DFT results

We ran r2SCAN meta-GGA on Eu2O2S (P-3m1) and found that its log moment slope with log volume is 0.18 and its hydrostatic bulk modulus is 103 GPa.

We ran r2SCAN meta-GGA on Al3MgSr (#119) (remark: metallic, and in good metals electrons carry most of the heat) and found that its electronic thermal conductivity by Wiedemann Franz at 300 K is 50 W/(m K), its bulk over shear modulus is 1.24, its longitudinal sound speed is 6.27 km/s, its transverse sound speed is 3.91 km/s, its mean sound speed is 4.30 km/s, its Debye temperature is 447 K and its minimum lattice thermal conductivity is 0.95 W/(m K).

We ran r2SCAN+rVV10 on YSr4S5 (#87) and found that its interband ε2 (3 eV) is 0.08 and its interband ε2 (5 eV) is 4.5.

When Y2Pd2Ag3 (C2/m) is calculated with r2SCAN meta-GGA, the resistivity times mean free path along worst axis is 25.0 ×10⁻¹⁶ Ω m².